Calculated properties

Q: What does r2SCAN meta-GGA give for the V_Pd–Cl complex in Pd2Si (palladium silicide) (P-62m) (the lowest of the inequivalent Pd sites, Cl next to 6 Pd and 5 Si, host Si displaced off the lattice sites)?
A: The minimum Cl-Pd distance is 2.58 Å, the minimum Cl-Si distance is 2.87 Å, the distance from Cl to the nearest ideal Pd lattice site (vacant) is 1.01 Å and the Cl displacement from the center of the nearest Si vacancy is 2.0 Å.